Simulation summary

According to r2SCAN+rVV10, Nb on Bi's site in BiSbTe3 (P2/m) (an ordered alloy) (remark: the spin is unsure) has a local magnetic moment on the Nb atom in charge state -1, within its PAW sphere of 1.76 Bohr magnetons.